DFT results

TlSe-type InGaTe2, Ni-on-Ga substitution (NiGa), sublattice concentration 1/8 / B3PW91 (remark: doubtful) / M_tot per cell 1 Bohr magnetons
SrBi2O6 (P63/mcm), neutral Bi vacancy, 36-atom cell / DFT-PBEsol / M_tot per cell 5 Bohr magnetons / maximum spin magnetic moment on a single atom 0.788 Bohr magnetons